Computed values

With vdW-DF2, we obtain for the (010) facet of Sn2La5Ge in Pbam (12.7 Å slab) a work function of 2.4 eV.

Calculations on the (10-10) surface of Sc2S in P63/mmc (11.9 Å film) with HSEsol yield a work function of 2.8 eV.